| Compound | Symmetry | Functional | Result |
|---|---|---|---|
| TaMoGe2Si2 | Cm | rSCAN | density of states at the Fermi level 0.257 states/eV per atom |
| infinite-layer CaFeO$_{2}$ | No. 123 | WC | density of states at the Fermi level 0.471 states/eV per atom; mean Fermi velocity 3.494 10⁵ m/s; spin polarisation near the Fermi level -63.95 %; largest spin moment on one atom 2.802 μB |
| TiNbGeSi3 | C2 | PBEsol | density of states at the Fermi level 0.256 states/eV per atom |
| MnCoF4 | Cmmm | PBEsol | density of states at the Fermi level 0.342 states/eV per atom; spin polarisation near the Fermi level 100 %; largest spin moment on one atom 4.479 μB |